First-principles data

When CuGaSeTe (I212121) (+3% biaxial strain in the (001) plane) is calculated with DFT-LDA, the unit-cell edge length a is 5.888 Å, the lattice parameter b is 5.899 Å, the unit-cell parameter c is 10.98 Å, the density is 5.921 g/cm^3, the average nearest-neighbour interatomic distance is 2.450 Å and the shortest Se–X distance (X in the first shell) is 2.407 Å.